{"compound": "oxidative addition reaction Pt(CH3)2(CO)2 + CH4 → PtH(CH3)3(CO)2 in the gas phase", "method": "ωB97X-D3(BJ)", "remark": "the path may end in a higher isomer of the product", "C-H distance (broken bond, in the product) [Å]": 3.78, "C-H Mayer bond order (broken bond, in the product)": 0.14, "Pt-C distance (new bond in the product) [Å]": 2.16, "Pt-C Mayer bond order (new bond in the product)": 0.74, "Pt-H distance (new bond in the product) [Å]": 1.63, "Pt-H Mayer bond order (new bond in the product)": 0.76}
{"compound": "activated complex of the bimolecular gas-phase abstraction in which Nb(CH3O)5 and NH2 react to form Nb(CH3O)4(HCHO) and NH3", "system": "doublet path", "method": "ωB97X-D3(BJ)", "C-H distance (breaking bond) [Å]": 1.20, "C-H Mayer bond order (breaking bond)": 0.73, "N-H distance (forming bond) [Å]": 1.56, "N-H Mayer bond order (forming bond)": 0.25}
{"compound": "abstraction Si(CH3)4(g) + CF3(g) → Si(CH2)(CH3)3(g) + CHF3(g)", "method": "ωB97X-D3(BJ)", "C-H distance (new bond in the second product) [Å]": 1.10, "C-H Mayer bond order (new bond in the second product)": 0.99, "Hirshfeld charge on the C in the second product [e]": 0.21}
{"compound": "the product complex of the gas-phase abstraction Ni(tmeda)Cl2 + OH → Ni(CH3N(CH2)CH2CH2N(CH3)CH3)Cl2 + H2O", "system": "doublet; tmeda: tetramethylethylenediamine", "method": "ωB97X-D3(BJ)", "remark": "spin-contaminated", "C-H distance (bond that the reaction breaks) [Å]": 3.25, "C-H Mayer bond order (bond that the reaction breaks)": 0.00, "O-H distance (bond that the reaction forms) [Å]": 0.97, "O-H Mayer bond order (bond that the reaction forms)": 0.93}
{"compound": "the reactant complex of the gas-phase abstraction Ta(CH3O)5 + NH2 → Ta(CH3O)4(HCHO) + NH3", "system": "doublet", "method": "ωB97X-D3(BJ)", "C-H distance (bond that the reaction breaks) [Å]": 1.11, "C-H Mayer bond order (bond that the reaction breaks)": 0.97, "N-H distance (bond that the reaction forms) [Å]": 3.10, "N-H Mayer bond order (bond that the reaction forms)": 0.00}
{"compound": "the transition state of the gas-phase abstraction Ta(CH3)3Cl2 + CH3 → Ta(CH2)(CH3)2Cl2 + CH4", "system": "doublet path", "method": "ωB97X-D3(BJ)", "C-H distance (breaking bond) [Å]": 1.30, "C-H Mayer bond order (breaking bond)": 0.56, "C-H distance (forming bond) [Å]": 1.41, "C-H Mayer bond order (forming bond)": 0.48}
{"compound": "transition state of the gas-phase abstraction Cu(dmap)2 + OH → Cu(CH3N(CH3)CHCH(CH3)O)(dmap) + H2O", "system": "singlet path; dmap: 1-dimethylamino-2-propoxide", "method": "ωB97X-D3(BJ)", "remark": "spin-contaminated", "C-H distance (breaking bond) [Å]": 1.22, "C-H Mayer bond order (breaking bond)": 0.65, "O-H distance (forming bond) [Å]": 1.36, "O-H Mayer bond order (forming bond)": 0.35}
{"compound": "transition state of the gas-phase abstraction Sc(N(CH3)2)3 + NH2 → Sc(CH3NCH2)(N(CH3)2)2 + NH3", "system": "doublet path", "method": "ωB97X-D3(BJ)", "C-H distance (breaking bond) [Å]": 1.31, "C-H Mayer bond order (breaking bond)": 0.62, "N-H distance (forming bond) [Å]": 1.48, "N-H Mayer bond order (forming bond)": 0.29}
{"compound": "the gas-phase abstraction Ni(tmeda)Cl2 + O → Ni(CH3N(CH2)CH2CH2N(CH3)CH3)Cl2 + OH", "system": "tmeda: tetramethylethylenediamine", "method": "ωB97X-D3(BJ)", "C-H distance (reacting bond in the first reactant) [Å]": 1.10, "C-H Mayer bond order (reacting bond in the first reactant)": 0.94, "Hirshfeld charge on the Ni in the first reactant [e]": 0.28, "Hirshfeld charge on the C at the reaction site in the first reactant [e]": -0.06}
{"compound": "product complex of the gas-phase abstraction Co(tmeda)Cl2 + NH2 → Co(CH3N(CH2)CH2CH2N(CH3)CH3)Cl2 + NH3", "system": "triplet; tmeda: tetramethylethylenediamine", "method": "ωB97X-D3(BJ)", "remark": "spin-contaminated", "C-H distance (bond that the reaction breaks) [Å]": 3.20, "C-H Mayer bond order (bond that the reaction breaks)": 0.00, "N-H distance (bond that the reaction forms) [Å]": 1.01, "N-H Mayer bond order (bond that the reaction forms)": 0.97}
{"compound": "abstraction SiH(CH3)3(g) + CH3(g) → SiH(CH2)(CH3)2(g) + CH4(g)", "method": "ωB97X-D3(BJ)", "C-H distance (reacting bond in the first reactant) [Å]": 1.10, "C-H Mayer bond order (reacting bond in the first reactant)": 0.93, "Hirshfeld charge on the C at the reaction site in the first reactant [e]": -0.24}
{"compound": "transition state of the gas-phase abstraction Ta((CH3)3CN)(N(CH3)2)3 + CH3 → Ta((CH3)3CN)(CH3NCH2)(N(CH3)2)2 + CH4", "system": "doublet path", "method": "ωB97X-D3(BJ)", "C-H distance (breaking bond) [Å]": 1.27, "C-H Mayer bond order (breaking bond)": 0.61, "C-H distance (forming bond) [Å]": 1.46, "C-H Mayer bond order (forming bond)": 0.43}
{"compound": "the gas-phase abstraction Al(CH3CH(CH3)O)(CH3)2 + Br → Al(CH3CH(CH2)O)(CH3)2 + HBr", "method": "ωB97X-D3(BJ)", "C-H distance (reacting bond in the first reactant) [Å]": 1.10, "C-H Mayer bond order (reacting bond in the first reactant)": 0.97, "Hirshfeld charge on the Al in the first reactant [e]": 0.61, "Hirshfeld charge on the C at the reaction site in the first reactant [e]": -0.12}